According to r2SCAN, ordered Mg₀.₃₇₅Cd₀.₂₅Zn₀.₃₇₅Te [Cmm2] has a conduction-band effective mass of 0.15 mₑ.
At the PBE level, NbVO₅ [Cm] (-2.4% biaxial strain in the (001) plane) shows a conduction-band effective mass of 1.67 mₑ.
At the PBEsol level, Ca2MgH4P2O10 [P-1] (-1% biaxial strain in the (001) plane) shows a conduction-band effective mass of 0.48 mₑ.
According to PBE, Pb₃ZrTi₂O₉ [P4mm] (+2% biaxial strain in the (001) plane) has a conduction-band effective mass of 0.84 mₑ.
Experimentally, unstrained BaTiO3 (phase not stated) has an electron mass of 10 m_e (smallest effective mass, slightly oxygen-deficient). According to PBEsol, cubic BaTiO₃ (-3.6% uniaxial strain along [110]) has a conduction-band effective mass of 0.55 mₑ.
At the PBE+D3(BJ) level, ordered Al₁.₅Ga₀.₅O₃ [Cm] (-3% biaxial strain in the (010) plane) shows a conduction-band effective mass of 0.38 mₑ.
At the PBEsol level, a 2D sheet of ScFeCl₆ (+2% biaxial strain in its plane) (remark: doubtful) shows a conduction-band effective mass of 4.24 mₑ.
At the PBE+D3(BJ) level, ZnSnO₂ [I4mm] shows a conduction-band effective mass of 0.24 mₑ.
At the r2SCAN level, ordered In₀.₅Al₀.₅Sb [P3m1] shows a conduction-band effective mass of 0.08 mₑ.
At the PBEsol level, GaAl₂P₃ [P3m1] (-1.5% biaxial strain in the (11-20) plane, other dimensions held) shows a conduction-band effective mass of 0.33 mₑ.
At the PBEsol level, Ca3SeTe2 [P-6m2] shows a conduction-band effective mass of 0.46 mₑ.
According to PBE, 3R-CuInO₂ has a conduction-band effective mass of 0.50 mₑ.
At the LDA level, ZrCl₄ [P2/c] (remark: doubtful) shows a conduction-band effective mass of 2.25 mₑ.
According to PBEsol, In2Ga2AlN5 [Imm2] (-1% biaxial strain in the (001) plane) has a conduction-band effective mass of 0.12 mₑ.
According to r2SCAN+D3(BJ), ordered MoS₀.₂₅Se₁.₇₅ [P3m1] has a conduction-band effective mass of 0.67 mₑ.
According to PBE, cubic PbTiO₃ [Pm-3m] (remark: doubtful) has a conduction-band effective mass of 0.70 mₑ.